[DFT-r2SCAN] Sr2RhHfO6 (space group Fm-3m): electric field gradient (EFG) V_zz at strontium nuclei = 0.00 ×10²¹ V/m², electric field gradient (EFG) V_zz at rhodium nuclei = 0.00 ×10²¹ V/m², electric field gradient (EFG) V_zz at hafnium nuclei = 0.00 ×10²¹ V/m², electric field gradient (EFG) V_zz at oxygen nuclei = 6.69 ×10²¹ V/m², η of the EFG at O = 0.00, absolute value of the nuclear quadrupole coupling constant of oxygen = 4.14 MHz
[r2SCAN+U] Cr2Fe3O12Si3 (space group Cc): E(VB) − E(VB−1) in the spin channel of the valence-band maximum = 0.00 eV, absolute energy difference between the majority- and minority-spin VBMs = 0.22 eV
[r2SCAN+rVV10 shifted to the HSE06 gap] Ba2CsPaS5 (space group Immm): refractive index extrapolated to infinite wavelength = 2.20, electronic contribution to the dielectric constant = 4.85, refractive index n (λ = 589 nm) = 2.36, optical anisotropy Δn in the long-wavelength limit = 0.093, optical birefringence at 589 nm = 0.104, direct absorption onset at α = 1 μm⁻¹ = 2.77 eV
[DFT-r2SCAN] AuBa4Sn (space group C2/c): DOS at E_F with SOC = 0.71 per eV per atom
[DFT-r2SCAN] Mo4RhZr9 (space group P63/mmc): imaginary dielectric function ε_2 (interband only) at 0.5 eV = 120, imaginary dielectric function ε_2 (interband only) at 0.75 eV = 75, imaginary dielectric function ε_2 (interband only) at 1 eV = 55, imaginary dielectric function ε_2 (interband only) at 1.25 eV = 42, imaginary dielectric function ε_2 (interband only) at 1.5 eV = 38, imaginary dielectric function ε_2 (interband only) at 2 eV = 27
[DFT-HSE06] CrIrSbO6 (space group P42nm): calculated bandgap energy = 1.55 eV
[DFT-r2SCAN] BFe2Ir (space group Cmcm): Fe local moment = 2.64 Bohr magnetons, Ir local moment = 0.44 Bohr magnetons, B local moment = -0.16 Bohr magnetons
[r2SCAN+rVV10] C10H10CoI (space group Cmcm): energy offset between the first and second valence bands = 0.00 eV
[DFT-r2SCAN] PPdZr (space group Pnma): modulus of rigidity (G) = 73.1 GPa, Young's modulus = 193 GPa, lateral contraction ratio ν = 0.32, mass density = 7.95 g/cm³, K = 175 GPa, universal anisotropy index A^U = 0.21
[r2SCAN+rVV10] BaCl8Tl2U (space group Pmmm): 300 K effective density of valence-band states N_V = 5.6e+19 cm⁻³, E(VB) − E(VB−1) in the spin channel of the valence-band maximum = 0.22 eV, absolute energy difference between the majority- and minority-spin VBMs = 0.54 eV
[r2SCAN+rVV10] C6H2Cl3I (space group P21/c): CBM effective mass = 3.70 mₑ
[r2SCAN+rVV10] Ag5Br6 (space group C2/m): imaginary dielectric function ε_2 (interband only) at 3 eV = 0.12, imaginary dielectric function ε_2 (interband only) at 5 eV = 5.7